DFT results

HISS predicts that B on N's site in h-BN (space group P63/mmc) (net spin 0 μB at charge 0 and 1 μB at charge -1) (remark: this method missed its lab check) has a (0/−1) level relative to the valence band maximum of 3.91 eV and a (0/−1) level's depth below the conduction band minimum of 2.35 eV. ωB97M-V/SMD//B3LYP-D4 predicts that aqueous-phase Si–N bond cleavage by H2O in the silicon nitride model cluster SiF3-N(SiH3)2 (associative mechanism in pure water, 6 extra explicit H2O, alternative to the lowest-energy path found) (remark: this method missed its lab check; ωB97M-V's Si-N barriers are far below those from measured etch rates) has a maximum Gibbs energy rise from the reactants or any minimum to a later transition state at 25 °C of 38.7 kJ mol⁻¹. HSE06 on r2SCAN geometries predicts that a Zn atom (bonded to 4 O; 3.50 Å from the defect) at an O vacancy (charge 0; the missing O was bonded to 1 In, 1 Ga and 2 Zn; nearest metals Zn at 1.6 Å, Zn at 1.7 Å, In at 2.2 Å, Ga at 2.4 Å and Zn at 2.8 Å) in amorphous In-Ga-Zn-O (In:Ga:Zn = 1:3:6) (remark: such values missed their lab check; a learned potential made the glass) has an electric quadrupole interaction constant C_Q(⁶⁷Zn) of 13.0 MHz. ωB97M-V/SMD//B3LYP-D4 gives the Si etch reaction in which HF2⁻(aq) accompanied by NH4⁺(aq) cleaves the Si-Si bond of the model cluster SiH2(OH)-SiH3 (3 more waters included explicitly, 1 mol dm⁻³ etchant with its components already associated, proceeds associatively) (remark: this method missed its lab check) a Gibbs free energy of the product complex relative to the separated reactants at 25 °C of -112.4 kJ mol⁻¹. r2SCAN predicts that wurtzite AlN with Mg on 8.33% of the cation sites and Si on 8.33% of the cation sites ((0001) film at +1% biaxial strain, one quasi-random Al40Mg4Si4N48 cell, lowest unconstrained path found for polarization reversal in 48 formula units) (remark: not checked against measurements) has a polarization switching barrier of 80.0 meV per formula unit. r2SCAN+rVV10 on rev-vdW-DF2 geometries gives an ordered monolayer of the thiol C6H6S (R-SH → RS* + ½ H2, R = phenyl) on clean Re(0001) single-crystal surface (coverage 5.08 molecules nm⁻², 2 per surface cell) (remark: not checked against measurements) a reaction energy per molecule relative to the uncoated surface and gas-phase molecules (negative = favorable) of -2.40 eV and a work function of the bare surface of 5.17 eV. B2GP-PLYP-D3(BJ)//ωB97X-D3(BJ) predicts that the gas-phase ion-pair formation e⁻ + Se(NH2)(NHtBu) → Se(NHtBu)⁺ + NH2⁻ + e⁻ (remark: not checked against measurements) has a thermochemical threshold at 0 K of 9.15 eV. r2SCAN predicts that vacancy-mediated Fe diffusion in AlRh (space group Pm-3m) (occupying the Al lattice site, associated with a missing Al atom) has a QTAIM (Bader) net atomic charge of Fe at the saddle point of 0.76 e, a m_Fe at the TS of 3.44 Bohr magnetons, a relaxation volume at the saddle point of 1.5 Å^3 and a minimum Fe-Rh distance at the transition state of 2.34 Å. RPBE ΔSCF on r2SCAN+rVV10 geometries predicts that a surface Mo atom (bonded to 10 Mo, and to O and S of the adsorbate; 0.1 Å above the adsorbate-free surface's top heavy atom; one of 2 alike) beside reacted SO2 (split into 2 × O (on Mo) and S (on Mo)) on uncovered (110) face of molybdenum (coverage 0.89 × 10¹⁴ cm⁻²) (remark: other products may be lower) has a Mo 3d5/2 binding energy (referenced to the Fermi level, calibrated to one measured line) of 227.99 eV and a Mo 3d5/2 binding energy shift relative to the substrate peak of 0.09 eV. PBEsol ΔSCF on r2SCAN+rVV10 geometries gives a Ta atom (bonded to 5 Cl, and to Ge of the surface) of intact adsorbed TaCl5 on (100)-oriented Si0.5Ge0.5 with a bare surface (tilted dimers, p(2×2) superstructure) (coverage 0.82 × 10¹⁴ cm⁻²) (remark: not checked against measurements; one random arrangement of the alloy; partly dissociated, with a bond stretched by over 18%; less sure, as electrons probably drifted into a level that the hole pulls down; less sure for a transition metal in a compound) a Ta 4f7/2 CLS relative to Ta coordinated to 5 Cl in an isolated TaCl5 molecule of -3.00 eV. r2SCAN gives an O atom (bonded to 3 In and 1 Ga; 3.97 Å from the defect) at interstitial H (charge -1; as H on metal; nearest metals In at 1.8 Å, In at 2.1 Å, In at 3.1 Å, Ga at 3.3 Å and Ga at 3.3 Å) in a-In-Ga-O (cation ratio In:Ga = 1:1) (remark: not checked against measurements; a learned potential made the glass; usually not the lowest form at this charge; includes a lasting rearrangement of the glass; without the cell's charged background, about 0.2 eV higher per unit of positive charge; with the core hole its sign may differ) an initial-state ΔBE(O 1s) vs. the O mean in the defect-free film of -0.01 eV and an initial-state chemical shift of the O 1s XPS binding energy from the same atom's defect-free value of 0.15 eV. r2SCAN+rVV10 gives layered perovskite Sr4Ti3O10 (Ruddlesden-Popper) with 1 K in place of Sr and 1 Ta in place of Ti for every 2 formula units (lowest-energy ordering found, stress-free, space group C2, RP reference cell with a ≤ b) (remark: not checked against measurements; includes local shifts around the defects) an average a-axis polar displacement of titanium atoms of 0.000 Å, an average b-axis polar displacement of titanium atoms of 0.000 Å, a mean Ti polar displacement along the c axis of 0.070 Å and an ionic polarization calculated from formal charges of 7.7 μC/cm².